Q: What does PBEsol ΔSCF on r2SCAN+rVV10 geometries give for an N atom (bonded to 2 C and Hf, and to Si of the surface; one of 2 alike) of intact adsorbed Hf(NMe2)4 on bare NiSi(010), in the setting Pnma, whose b is the shortest axis (coverage 0.44 per nm²) (remark: not checked against measurements; the thin slab distorts; the surface is metastable, as it has a lower form; partly dissociated, with a bond stretched by over 18%)?
A: The work-function-corrected N 1s BE shift (adsorbate-free surface Φ added) relative to N bonded to 2 C and Hf in gas-phase TDMAHf is 0.79 eV.

Task: estimate the r2SCAN ΔSCF on r2SCAN+rVV10 geometries result for an N atom (bonded to H, and to O and Al of the surface; donating an H bond to O) of intact adsorbed NH on clean α-Al$_{2}$O$_{3}$(0001) (adsorbate coverage of 0.73 per nm²) (remark: not checked against measurements; less sure, as electrons probably drifted into a level that the hole pulls down).
Answer: N 1s core-level shift with respect to N bound to 3 H atoms in gaseous NH$_{3}$ -1.85 eV and final-state relaxation contribution to the N 1s chemical shift from nitrogen bonded to 3 hydrogen atoms in the free NH$_{3}$ molecule -2.65 eV

Task: estimate the r2SCAN ΔSCF on r2SCAN+rVV10 geometries result for an N atom (in C8H24N4Ta; bonded to 2 C and Ta; N-C 1.45 Å, N-Ta 2.04 Å) of reacted Ta(NMe2)5 (split into C8H24N4Ta (on Al and Ru), C2H5N (on Al and Ru) and H (on Ru)) on bare RuAl(110) (coverage 1.00 per nm²) (remark: not checked against measurements; other products may be lower; the hole is probably overscreened in this small cell; a charge-transfer final state, so the main line may lie higher).
Answer: core-level N 1s binding-energy shift (relative to N bonded to 2 C and Ta in gaseous Ta(NMe2)5, a mean over 5 such atoms, after adding the adsorbate-free surface's work function) 0.16 eV and final-state (screening) part of the N 1s shift (relative to N bonded to 2 C and Ta in gaseous Ta(NMe2)5, a mean over 5 such atoms, after adding the adsorbate-free surface's work function) -1.60 eV

Task: estimate the PBEsol ΔSCF on HSE06 geometries result for an N atom (bonded to 2 Si at 1.60 to 1.64 Å with an angle of 131°; 1.8 Å from the defect's centre; 3.7 Å into the amorphous Si3N4 from the interface at the N face (000-1) of Al0.25Ga0.75N) at an N vacancy (charge -1; 2.3 Å into the amorphous Si3N4 from the interface at the N face (000-1) of Al0.25Ga0.75N) in a stack of Si$_{3}$N$_{4}$/Al$_{0.25}$Ga$_{0.75}$N stack with interfaces on the polar Al$_{0.25}$Ga$_{0.75}$N faces (remark: atoms' shifts narrowly missed their lab check; one small model of the interface; includes a wider rearrangement of the stack; a bond of the stack has broken; a lower structure may be missing).
Answer: N 1s core-level shift relative to the same atom in the defect-free structure -1.29 eV, N 1s initial-state shift referenced to the same atom without the defect -1.30 eV and final-state term of ΔE$_{B}$(N 1s) relative to the same atom in the defect-free model 0.01 eV